Bi₂AsSb₃Se₄Te₅, two-dimensional crystal | DFT-LDA | mean distance to the nearest neighbour 2.870 Å | height between the outermost atoms 7.087 Å | lattice constant a 4.090 Å | lattice constant b 21.33 Å | mean distance from Bi to its 6 nearest neighbours 3.004 Å | mean distance from As to its 6 nearest neighbours 2.828 Å
CuO (P63mc), Ga substituting for Cu, 12.5% Ga | DFT-LDA | density of states within about 0.4 eV of the Fermi level 0.884 states/eV per atom
PbSn₃Se₄ (Pm3̄m, No. 221) | r2SCAN meta-GGA | calculated band gap 0.0 eV
NaAgClBr (R3m), neutral Br-on-Ag antisite, 28-atom cell, from the pure elements | PET-OMat-S (machine-learned potential) | defect formation energy 1.0 eV
zincblende GaP(110) (F4̄3m, No. 216), slab thickness = 3.8 Å | HSE06@PBE | calculated band gap 2.6 eV [experimental value: bulk GaP (zincblende, F-43m): band gap = 2.25 eV (300 K)]
Na6Mn2C2AsPO14 (Pm) | DFT (PBE) | mean electron mass 0.57 electron masses
chalcopyrite GaAgS₂(110) (I4̄2d, No. 122), slab thickness = 8.2 Å | HSE06@PBE | calculated band gap 2.7 eV [experimental value: bulk GaAgS2 (I-42d): band gap = 2.6 eV]
In3As2P (Cmc21) | DFT (PBE) (remark: doubtful: it includes the strain energy of another functional's geometry) | energy of formation -0.2 eV per atom